| formula | symmetry | case | functional | remark | surface energy σ [J m-2] |
|---|---|---|---|---|---|
| La2LuScO6 | P-6m2 | (11-20) surface, 7.5 Å film | PBEsol | - | 0.99 |
| (110) tetragonal La4Ag3Cu surface | P4/mmm | 5.2 Å thick film | LDA | doubtful: it includes the strain energy of another functional's geometry | 0.92 |
| (001) tetragonal KTlCl4 surface | I4_1/a | 7.5 Å thick film | HSE06 | - | 0.06 |
| (110) tetragonal Ta4Ru3Al surface | P4/mmm | 6.3 Å thick film | r²SCAN | - | 2.21 |
| (0001) rhombohedral Ta2Mo3 surface | R-3m | 4.6 Å thick film | r²SCAN | - | 3.47 |
| (110) tetragonal Sc4AgCu surface | P4/mmm | 9.1 Å thick film | PBEsol | - | 1.21 |
| (010) monoclinic SrW2O6 surface | C2/m | 17.6 Å thick film | PET-MAD-S 1.6 (machine-learned potential) | - | 1.02 |
| (100) tetragonal Ir2CoNi surface | I-4m2 | 7.2 Å thick film | MACE-MPA-0 (machine-learned potential) | - | 2.51 |
| (001) orthorhombic MnNiGe surface | Pnma | 3.5 Å thick film | PET-OMat-S (machine-learned potential) | - | 1.52 |
| (100) orthorhombic BaMg5Pt2 surface | Immm | 10.8 Å thick film | PBEsol | - | 0.88 |
| (100) tetragonal LaPdSb2 surface | P4/nmm | 6.7 Å thick film | HSE06 | doubtful: it includes the strain energy of another functional's geometry | 0.91 |
| (110) cubic TiV2Ru surface | F-43m | 4.2 Å thick film | r²SCAN | - | 2.53 |
| (100) tetragonal Ag2GaBO4 surface | I-4 | 12.1 Å thick film | r²SCAN | - | 1.29 |
| (001) tetragonal Ca2RhN2 surface | I4/mmm | 6.1 Å thick film | SevenNet-0 (machine-learned potential) | - | 0.45 |
| (100) monoclinic Sc6Zr2O surface | C2/m | 17.4 Å thick film | LDA | doubtful: it includes the strain energy of another functional's geometry | 1.48 |
| (001) monoclinic FeNb2O6 surface | C2/m | 11.9 Å thick film | LDA+U | doubtful: it includes the strain energy of another functional's geometry | 1.40 |